Formula, Symmetry, Case, measured, Theory, Net magnetic moment [μB/atom]
La2Mn2O7Y, "Cmcm, orthorhombic", -, -, PBE+U, 0.00
LuNi5, "P6/mmm, hexagonal", -, -, DFT-r2SCAN, 0.32
trinickel aluminide, "P-3m1, trigonal", -, "Ni3Al (L12, Pm-3m): saturation moment per atom 0.0575 μB", DFT-PBE, 0.00
Co6Ge3Si3Ti, "P3m1, trigonal", "-3% biaxial strain in the (0001) plane, other dimensions held", -, DFT-PBE, 0.05
VOCl, -, "sheet, +1% biaxial strain in its plane", -, DFT-HSE06, 0.67
Ba3CaCo2O6, "Cm, monoclinic", -, -, DFT-r2SCAN, 0.00
Mn2O4Rb3, "Cmcm, orthorhombic", -, -, PBE+U, 0.78
V4AgAl11, P4mm, -, -, DFT-PBE, 0.00
NbMnB4, Pmmm, -, -, DFT-PBE, 0.00
FeGeSn, "Ima2, orthorhombic", spins alternating (100) planes, -, DFT-r2SCAN, 0.00
WVS3Te, P3m1, -, -, PBE+D3(BJ), 0.11
WMoMnB2, Cmmm, -0.75% biaxial strain in the (001) plane, -, DFT-PBEsol, 0.40